With rev-vdW-DF2, we obtain for HfI4 (hafnium iodide) (space group C2/c) (remark: has imaginary modes) a closest Hf-I contact of 2.703 Å.